When Sr6Sn2N (space group Fm-3m) is calculated with r²SCAN, the per-atom electron population of the occupied Sn(5s) states is 1.7, the barycentre of the filled part of the Sn 5s band referenced to the valence band edge Ev is -6.51 eV, the per-atom electron population of the occupied Sn(5p) states is 4.4, the barycentre of the filled part of the Sn 5p band referenced to the valence band edge Ev is -1.10 eV, the per-atom electron population of the occupied N(2p) states is 4.9 and the barycentre of the filled part of the N 2p band referenced to the valence band edge Ev is -2.50 eV.